First-principles data

DFT-PBEsol predicts that MnCoNi6 (P4/mmm) (-0.8% biaxial strain parallel to (001)) has a cell parameter a of 3.459 Å, a c-axis length of 7.065 Å, a density of 9.157 g cm⁻³, a nearest-neighbor distance averaged over all atoms of 2.444 Å, a shortest center-to-vertex distance in the Co coordination polyhedron of 2.444 Å and a longest Co–neighbour distance in the first coordination sphere of 2.446 Å.